DFT-PBE gives Sn₂Cu₂Au₃Ag [Pm, No. 6] a formation energy from the elements of -0.02 eV per atom.
DFT-HSE06 predicts that Pt₃Ti₃Ge₂Si [P3m1, No. 156] has a theoretical smallest valence-to-conduction band gap at the same k-point of 2.192 eV.
DFT-PBEsol predicts that ZrGe₂Si₃N₈ [Pm, No. 6] has an average high-frequency dielectric constant of 5.332.
GLLB-SC gives HfTiO4 [Pc] (+1% uniaxial strain along [100]) a theoretical smallest valence-to-conduction band gap at the same k-point of 5.124 eV.
DFT (LDA) gives WZrO₅ [I4mm, No. 107] a unit cell dimension a of 5.272 Å, a cell length c of 9.694 Å, a mass density of 4.377 g/cc, a nearest-neighbor distance averaged over all atoms of 1.864 Å, a minimum first-shell coordination distance d_min of Zr of 2.001 Å and a longest center-to-vertex distance in the Zr coordination polyhedron of 2.012 Å.
DFT-PBEsol gives Hf₂BaSrO₆ [Fm3̄m, No. 225] a theoretical band gap Eg of 3.62 eV.
PET-MAD-S 1.6 (machine-learned potential) predicts that body-centered tetragonal In (biaxial ε∥ = +3.6%, (001) plane) has a strain-induced change in total energy of 5.177 meV per atom and a ⟨σ∥⟩ (tension positive) of 0.835 GPa.
rSCAN gives Al₂Ga₂P₃As [Pm, No. 6] (biaxial ε∥ = +2.4%, (100) plane) a hole conductivity effective mass (directional harmonic mean) of 0.269 m₀, a strain-induced change in total energy of 14.22 meV per atom and a ⟨σ∥⟩ (tension positive) of 4.393 GPa.
MACE-MPA-0 (machine-learned potential) gives Si4GeCSn2 [Cm] (+1.5% biaxial strain in the (001) plane) a strain-induced change in total energy of 3.539 meV per atom and a ⟨σ∥⟩ (tension positive) of 1.749 GPa.
r2SCAN+D3(BJ)-ATM predicts that SnTi₂Ba₃O₉ [Cmmm, No. 65] has a cell volume per atom of 13.1 Å³/atom.
DFT (LDA) predicts that YLa [P6̄m2, No. 187] has a cell volume per atom of 31.4 Å³/atom.
PBE+D3(BJ) gives Mo₃WS₄Se₄ [Pm, No. 6] (biaxial ε∥ = -2%, (001) plane) a hole conductivity effective mass (directional harmonic mean) of 1.012 m₀, a strain-induced change in total energy of 12.50 meV per atom and a ⟨σ∥⟩ (tension positive) of -5.402 GPa.
DFT-PBEsol gives Pd₅Ca [P6/mmm, No. 191] (biaxial ε∥ = +0.8%, (0001) plane) (remark: without LO-TO splitting) a highest Γ-point phonon frequency of 271 cm⁻¹.
DFT-PBEsol gives In₄As₃Sb [Cm, No. 8] a cell volume per atom of 29.8 Å³/atom.
DFT-PBEsol gives Hf2ZrSiO8 [R3m] a theoretical band gap Eg of 2.40 eV.
DFT-PBEsol gives GaAl₂LuO₆ [R3, No. 146] a cell volume per atom of 9.9 Å³/atom.
DFT-PBE gives NbTaSe₅ [I4mm, No. 107] a formation energy from the elements of -0.30 eV per atom.
PET-OMat-S+D3(BJ) (machine-learned potential) predicts that FeMgBaH₆ [F4̄3m, No. 216] has a cell volume per atom of 10.5 Å³/atom.
DFT-PBEsol predicts that LiInO [P4/mmm, No. 123] (external pressure of 7.5 GPa) has a DOS within ~0.2 eV of EF of 0.134 states/eV per atom.
DFT-PBE predicts that HgZn3S4 [P3m1] (-0.75% biaxial strain in the (0001) plane) has a wavenumber of the lowest-lying optical phonon at the Brillouin zone centre (negative if imaginary) of 31.69 cm⁻¹.
DFT (LDA) predicts that CdLi₃ [Fm3̄m, No. 225] (+1.5% uniaxial strain parallel to [111]) has a cell volume per atom of 16.5 Å³/atom.
MACE-MPA-0 (machine-learned potential) predicts that FeLi₃N₂ [Ibam, No. 72] (+1.8% [001]/[100] shear strain) has a strain-induced change in total energy of 0.430 meV per atom and a shearing stress of 0.823 GPa.
DFT-PBE gives La2PbTiO6 [R-3] (+1.2% biaxial strain in the (0001) plane) a unit cell dimension a of 6.203 Å, a cell length c of 14.11 Å, a mass density of 6.665 g/cc, a nearest-neighbor distance averaged over all atoms of 2.139 Å, a minimum first-shell coordination distance d_min of Pb of 2.562 Å and a longest center-to-vertex distance in the Pb coordination polyhedron of 2.562 Å.
DFT-PBEsol predicts that VTiZrN₃ [P3m1, No. 156] (+0.8% uniaxial strain parallel to [11̄00]) has a cell volume per atom of 9.9 Å³/atom.